DFT (r2SCAN) predicts that Ni3RhSi8 [#221] (remark: doubtful) has a mixing energy relative to NiSi2 and RhSi2 in the Fm-3m structure of -26.11 meV/atom.